aqueous cleavage of the In-O bond of In(OH)2(H2O)-OGa(OH)2(H2O) (a cluster model of an oxide of In, Ga, Zn or Sn, such as IGZO or ITO) by F⁻, 3 further explicit waters, etchant at 1 mol/L, a path on which the metal first binds the new group | ωB97M-V/C-PCM//B3LYP-D4 (remark: this method missed its lab check; the metal has fewer neighbors than in many solids, so may react far more easily than its film; the metal may hold too few waters; ωB97M-V's barriers on metals are below measured ones; forms with a further bridge, which can be much lower, were left out) | Gibbs energy barrier at 25 °C (largest rise from the reactants or any minimum reached first): 34.0 kJ/mol | log10 of the Eyring rate per bond in s⁻¹ (25 °C, 1 mol/L of etchant): 6.8
a-InGaZnO4 (6.9 OH/nm²), C atom (bonded to O, and to O and Ga of the surface) of intact adsorbed CO, coverage 0.86 per nm² | r2SCAN on r2SCAN+rVV10 geometries (remark: one small patch, and a learned potential made the glass; the surface is metastable, as it has a lower form; at best metastable, as a reacted form is lower; a bond of the surface opens) | Bader charge of C (ground state): 1.32 e
180° domain wall of (010) orientation in Hf0.75Zr0.25O2 in its polar orthorhombic Pca2_1 structure, with the tetragonal pattern kept and the polar layers shifted by half a cell, cations ordered with one Zr in each 12-atom cell | r2SCAN+rVV10 | mean bond length of Hf (inside a domain): 2.144 Å | mean bond length of Zr (inside a domain): 2.159 Å | mean bond length of Hf (at the wall): 2.169 Å | mean bond length of Zr (at the wall): 2.232 Å | mean bond length of Zr (at the moving wall's transition state): 2.162 Å | mean bond length of Hf (at the moving wall's transition state): 2.119 Å
substitutional vanadium at the W site with an adjacent H adatom in free-standing monolayer 2H-WSe2 | dielectric-dependent range-separated hybrid r2SCAN | most stable charge with Fermi level in mid gap: 0.00 e | highest stable charge: 0.00 e | lowest stable charge: -1 e
H2* dissociation to 2 H* on C6H6/Mo(110) at a coverage of 2.3 C6H6/nm², 1.75 nm² cell | harmonic transition-state theory on rev-vdW-DF2 (remark: this method missed its lab check on clean surfaces' barriers) | log10 of the backward rate constant in s⁻¹ (300 °C, per site at unit coverages): 5.1 | log10 of the reaction probability per collision from the gas (300 °C, if the layer doesn't block it): 0.0
ScAl7N8 (space group Cm, No. 8), substitutional Ti on the Sc site, an ordered alloy | HSE06 (remark: this method missed its lab check) | highest stable charge: 1 e | lowest stable charge: -1 e
hafnium silicate (HfSiO4) (space group I41/amd, No. 141), substitutional Sn on the Hf site, charge -2, atom: O with 1 Si at 1.60 Å, 1 Hf at 2.10 Å and 1 Sn at 2.31 Å, 2.3 Å from the defect | r2SCAN | Bader charge of O (ground state): -1.49 e | change in the Bader charge of O (from the perfect crystal): -0.01 e
Pb on free-standing graphene with a quadruple vacancy formed by removing one C and its three nearest neighbours | r2SCAN+rVV10 (remark: not checked against measurements) | barrier to pass through the sheet from where it lands: 2.06 eV
Ru in place of one Si atom in the top plane of the Ru/Si-terminated CsCl-type RuSi(110) surface | RPBE on rescaled rev-vdW-DF2 geometries (remark: the same calculation in rev-vdW-DF2 missed its lab check on pure metals) | substitution energy (Ru taken from solid Ru, Si returned to solid Si): 2.30 eV | segregation energy (from the like site 4.2 Å deep, negative if this site is favored): -0.56 eV
a-SiO2 (4.1 OH/nm²), reaction O-H* + AlMe2(OiPr) → O-AlMe2* + iPrOH (AlMe2(OiPr) = isopropoxodimethylaluminium) at a full inhibitor layer of (dimethylamino)trimethylsilane (bound by SiMe3(NMe2) + H* → SiC3H9* + C2H7N; 2.8 per nm²), 1.45 nm² cell, gas at 10 Pa | transition-state theory on r2SCAN+rVV10 (remark: not checked against measurements; one patch of a glass that a learned potential made; the slab has a lower form; with estimated vibrations) | log10 of the net rate per site in s⁻¹, ignoring competing reactions (150 °C): -5.3 | log10 of the net rate per site in s⁻¹, ignoring competing reactions (250 °C): -5.2 | log10 of the net rate per site in s⁻¹, ignoring competing reactions (350 °C): -5.1
the aqueous cleavage of the Si-N bond of SiF3-NH2 (a cluster model of silicon nitride) by water, 3 further explicit waters, in pure water, associative path | ωB97M-V/SMD//B3LYP-D4 (remark: this method missed its lab check) | electronic energy of the fourth transition state relative to the separated reactants (Si-N breaks): -54.4 kJ/mol | electronic energy of the product complex relative to the separated reactants: -139.9 kJ/mol
the reaction CH3C(O)CHC(CH2)O* + O* → CH2C(O)CHC(CH2)O* + OH* on Ru(10-15) | r2SCAN+rVV10//rev-vdW-DF2 (remark: not checked against measurements) | reaction energy (each species adsorbed separately): -0.35 eV
ion-pair production in the gas phase (e + RuCl(OH) → Ru(OH)⁺ + Cl⁻ + e) | CCSD(T)//ωB97X-D3(BJ) (remark: not checked against measurements) | thermochemical threshold energy at 0 K: 8.38 eV
Si(111) with a monolayer of H (one on each outermost Si atom), etch step (*Si)SiI3 → *SiI + SiI2(g) (SiI2 leaving), 1.15 nm² cell | r2SCAN+rVV10 (remark: this method missed its lab check on desorption) | reaction energy (to the separated products): 1.57 eV
oxygen vacancy in amorphous In–Ga–Zn–O (In:Ga:Zn = 5:1:6), 162-atom sample no. 2 | HSE06 (relaxed in HSE06) + transition-state theory with r2SCAN prefactors (remark: a learned potential made the glass; not checked against measurements; corrected for the glass's own relaxation) | log10 of the defect's diffusivity in cm²/s (charge +2, at 100 °C): -20.7 | log10 of the defect's diffusivity in cm²/s (charge +2, at 200 °C): -16.3 | log10 of the defect's diffusivity in cm²/s (charge +2, at 300 °C): -13.5 | log10 of the defect's diffusivity in cm²/s (charge +2, at 400 °C): -11.5
molybdenum borocarbide (Mo2BC) (space group Cmcm, No. 63), r2SCAN structure, axes c < a < b | HSE06 (remark: the lattice has imaginary phonons at 295 K in one or more functionals) | ballistic conductance per area (across the (001) plane): 0.754 ×10¹⁵ S/m² | ballistic conductance per area (across the (100) plane): 0.786 ×10¹⁵ S/m² | ballistic conductance per area (across the (010) plane): 0.387 ×10¹⁵ S/m² | ballistic conductance per area (across the (110) plane): 0.777 ×10¹⁵ S/m² | ballistic conductance per area (across the (101) plane): 0.749 ×10¹⁵ S/m² | ballistic conductance per area (across the (011) plane): 0.746 ×10¹⁵ S/m²
carbon (C) (space group P63/mmc, No. 194), graphitic structure, in tension along [10-10], other stresses relaxed | r2SCAN+rVV10 | distance between the C-C neighbours that the load stretches most (at 12.5% tensile strain): 1.610 Å | distance between the C-C neighbours that the load stretches most (at 15% tensile strain): 1.658 Å | distance between the C-C neighbours that the load stretches most (at 17.5% tensile strain): 1.721 Å | distance between the C-C neighbours that the load stretches most (at 20% tensile strain): 1.783 Å | distance between the C-C neighbours that the load stretches most (at 22.5% tensile strain): 1.847 Å | distance between the C-C neighbours that the load stretches most (at 25% tensile strain): 1.927 Å
isolated neutral C–Si atom pair, lowest electronic state found, relative to the separate atoms | scalar-relativistic CCSD(T) (remark: not checked against measurements) | interaction energy (0.7 Å apart): 86.19 eV | interaction energy (0.8 Å apart): 55.23 eV | interaction energy (0.9 Å apart): 35.07 eV | interaction energy (1 Å apart): 20.91 eV | interaction energy (1.1 Å apart): 11.05 eV | interaction energy (1.4 Å apart): -1.591 eV
fcc copper | PBEsol | lattice constant a: 3.564 Å [measured: a = 3.6 Å]
added Rh atom in a-TaN, relaxed from the largest voids, mean over sites | RPBE on r2SCAN geometries (remark: the same calculation in r2SCAN missed its lab check; a learned potential made the glass; single hops understate the barrier to diffusion) | barrier of the easiest single hop: 1.90 eV | solution energy at the easiest hop's saddle (against bulk Rh): 2.40 eV
gaseous SbOBr2, name: dibromooxoantimony | ωB97X-D3(BJ) | zero-point energy: 0.092 eV
wurtzite gallium nitride, substitutional Mo on the Ga site, charge +3 | HSE06 (remark: from a small supercell, whose images affect the defect strongly) | distance from Mo to N (the 4 nearest N): 1.86 Å | stretching force constant between Mo and N (the 4 nearest N): 19.7 eV/Å²
Ca2Ir2Si (space group C2/c, No. 15), r2SCAN structure, axes b < c < a | r2SCAN with spin–orbit coupling | mean Fermi velocity: 4.42 ×10⁵ m/s
isolated neutral Sn–Pt atom pair, lowest electronic state found, spin-unrestricted | scalar-relativistic r2SCAN | expectation value of S² (1.5 Å apart): 0.00 | expectation value of S² (1.6 Å apart): 0.00 | expectation value of S² (1.8 Å apart): 0.00 | expectation value of S² (2 Å apart): 0.00 | expectation value of S² (2.2 Å apart): 0.00
clean (111) surface of platinum, Cl atom (in ClMoO2; bonded to Mo) of the adsorbed product of the step MoO2Cl2 → MoO2Cl* + Cl*, coverage 0.94 per nm² | RPBE ΔSCF on r2SCAN+rVV10 geometries (remark: not checked against measurements; the program warned about the relaxation's electronic state; the product may have lower forms) | core-level Cl 2p3/2 binding-energy shift (relative to Cl bonded to Mo in gaseous MoO2Cl2, after adding the adsorbate-free surface's work function): -2.62 eV
h-BN-like GaN with 8.33% Y substitution on the cation sublattice, layers constrained to be planar, stress-free, one quasi-random Ga44Y4N48 cell | HSE06 on r2SCAN+rVV10 geometries (remark: not checked against measurements) | highest filled level relative to the wurtzite phase's (aligned at the anions): 0.59 eV | lowest empty level relative to the wurtzite phase's (aligned at the anions): -0.04 eV
2H-tungsten disulfide, substitutional Al on the W site | DD-RSH-CAM (remark: a lower state may be missing; this method missed its lab check) | transition level above valence band (0/-1): 0.35 eV | transition level below conduction band (0/-1): 1.27 eV | transition level above valence band (-1/-2): 0.96 eV | transition level below conduction band (-1/-2): 0.66 eV
the gas-phase abstraction Ta(CH3)3Cl2 + H → Ta(CH3)3Cl + HCl | r2SCAN-D4//ωB97X-D3(BJ) (remark: the same calculation in ωB97M-V missed its lab check on transition metals' reaction enthalpies; strong spin-orbit coupling is left out) | reaction enthalpy at 298 K: 4.1 kJ/mol
cubic zinc telluride, substitutional Sn on the Zn site, with the pure elements as reservoirs | r2SCAN+rVV10 with HSE06 band edges (remark: not checked against measurements) | formation energy with Fermi level in mid gap: 2.02 eV | most stable charge with Fermi level in mid gap: 0.00 e
RuAl(110) (clean surface), surface Ru atom (bonded to 6 Al and 4 Ru, and to 2 C of the adsorbate; 0.2 Å above the adsorbate-free surface's top heavy atom; one of 2 alike) beside intact adsorbed (benzene)(1,3-cyclohexadiene)ruthenium, coverage 1.00 per nm² | RPBE ΔSCF on r2SCAN+rVV10 geometries (remark: its lab check passed, but had no case like this; partly dissociated, with a bond stretched by over 18%; its calibration, in a metal, may not carry over; at best metastable, as a reacted form is lower) | core-level Ru 3d5/2 binding energy (from the Fermi level, calibrated to one measured line): 279.17 eV
a free-standing (111) film of 8 cation layers cut from polar orthorhombic (Pca21) ZrO2, polar axis c, with 4 H2O taken up on each face and 1 × (H⁺ taken off on the positive face and H⁺ added on the negative face) per 46 Å² cell | r2SCAN+rVV10 (remark: the same calculation in HSE06 missed its lab check; some molecules are loosely bound and turn easily; sensitive to the arrangement of H; the k-mesh can miss a band edge) | ionisation energy (from the bulk band edge, polarization's positive face): 6.30 eV | ionisation energy (from the bulk band edge, polarization's negative face): 5.34 eV
FeB-type YPt, r2SCAN structure, axes b < c < a | r2SCAN with spin–orbit coupling | ballistic conductance per area (across the (001) plane): 0.304 ×10¹⁵ S/m² | ballistic conductance per area (across the (100) plane): 0.432 ×10¹⁵ S/m² | ballistic conductance per area (across the (010) plane): 0.456 ×10¹⁵ S/m² | ballistic conductance per area (across the (110) plane): 0.458 ×10¹⁵ S/m² | ballistic conductance per area (across the (101) plane): 0.362 ×10¹⁵ S/m² | ballistic conductance per area (across the (011) plane): 0.396 ×10¹⁵ S/m²